Calculations on Ca2PSb2 [Immm] with DFT (PBEsol) yield an enthalpy of formation of -0.77 eV/atom.

With r2SCAN+D3(BJ)-ATM, we obtain for LuAt3 [Cmcm] (on the lattice of LaAt3) a calculated energy gap of 1.80 eV.